Calculated properties

When a 3-atom Ru cluster on monolayer MoTe2 (lowest heaped or upright form) is calculated with r2SCAN+rVV10, the min. d(Ru–Ru), intracluster is 2.37 Å, the distance to the nearest surface Te atom is 2.44 Å, the Bader charge transfer from the cluster to the support (positive when the cluster loses electrons) is -0.19 e, the net Hirshfeld spin moment of the cluster is 3.4 μ_B and the cluster–substrate binding energy excluding the relaxation of the detached cluster (positive = bound) is 4.02 eV.